Computed values

| crystal | space group | system | theory | remark | result |
|---|---|---|---|---|---|
| SnInCu(1 0 1) slab | P4₂/mmc, no. 131 | 10.9-Å-thick slab | HSE12 | - | N(E) within ~0.2 eV of E_F 0.300 states/eV per atom |
| SnAu(1 0 0) slab | Pnma, no. 62 | 13.0-Å-thick slab | PBEsol | doubtful | N(E) within ~0.2 eV of E_F 0.355 states/eV per atom |
| ω-titanium | - | - | LDA | - | N(E) within ~0.2 eV of E_F 1.031 states/eV per atom; average Fermi velocity 2.243 10⁵ m/s |
| Ir₂LaGeP | P4/nmm, no. 129 | - | r2SCAN+SOC | - | N(E) within ~0.2 eV of E_F 0.440 states/eV per atom |
| Zr4AuAs | P4/mcc | (101) surface, 8.4 Å film | r²SCAN | - | N(E) within ~0.2 eV of E_F 0.936 states/eV per atom |
| Co₄WTi₅ | P4/mmm, no. 123 | - | PBEsol | - | N(E) within ~0.2 eV of E_F 1.034 states/eV per atom |
| Al₄RhIr₃ | I4/mmm, no. 139 | - | HSE06 | - | N(E) within ~0.2 eV of E_F 0.199 states/eV per atom |
| Ti5Ru3 | - | (110) film, about 9 Å thick, with Fe for the outermost Ru | SOGGA | - | N(E) within ~0.2 eV of E_F 0.792 states/eV per atom |